Computed values

molybdenum(VI) oxide-II [P21/m], tellurium at the molybdenum position (TeMo), site fraction 1/8 by r²SCAN+rVV10 → substitution energy 5.71 eV
CoWP2 [P63/mmc], nickel at the cobalt position (NiCo), site fraction 1/8 by SCAN (remark: doubtful: it includes the strain energy of another functional's geometry) → substitution energy -0.04 eV
CaZrIr4Si4 [P4/mmm], germanium at the silicon position (GeSi) (site 2 of 2), site fraction 1/16 by r²SCAN+SOC → substitution energy 0.70 eV
Zr5CoPb3 [P63/mcm], gold at the cobalt position (AuCo), site fraction 1/4 by r2SCAN (remark: doubtful: a missing or small moment may come from starting with too little spin, or none) → substitution energy -1.11 eV
trichromium silicide [Pm-3n], manganese at the chromium position (MnCr), site fraction 1/24 by r2SCAN → substitution energy 0.21 eV
purple plague (AuAl2) [Fm-3m], gallium at the aluminum position (GaAl), site fraction 1/16 by PBEsol → substitution energy 0.33 eV
Ba3CaTe4 [Cmmm], I substituting for Te (next to 5 Ba and 1 Ca), 1 in 16 by optB88-vdW → substitution energy 0.19 eV
CsZn4P3 [P4/mmm], selenium at the phosphorus position (SeP) (8-fold site), site fraction 1/12 by AM05 (remark: doubtful) → substitution energy 0.41 eV
SrMg2Pd [Cmcm], calcium at the strontium position (CaSr), site fraction 1/8 by PBEsol → substitution energy -0.04 eV
stannite copper cadmium tin selenide [I-42m], bismuth at the tin position (BiSn), site fraction 1/4 by r²SCAN+D3(BJ)-ATM → substitution energy 1.07 eV
TiPdGe [P31m], V substituting for Ti, 1 in 9 by PBEsol → substitution energy 1.23 eV
Ag2CuPS4 [I-4], Si substituting for P, 1 in 4 by PET-MAD-S 1.6 (machine-learned potential) → substitution energy -1.26 eV
HfZrTa2Se8 [Cm], iodine at the selenium position (ISe) (site 6 of 8), site fraction 1/16 by r²SCAN+rVV10 → substitution energy 0.25 eV
UCrC2 [Pnma], silicon at the carbon position (SiC) (6-fold site), site fraction 1/16 by r²SCAN+rVV10 → substitution energy 2.37 eV
Mg2SiTe4 [I-42m], bismuth at the silicon position (BiSi), site fraction 1/8 by HSE06 (remark: doubtful: it includes the strain energy of another functional's geometry) → substitution energy 1.01 eV
AgAl6 [R-3m], lead at the silver position (PbAg), site fraction 1/4 by PET-OMat-S (machine-learned potential) → substitution energy 1.42 eV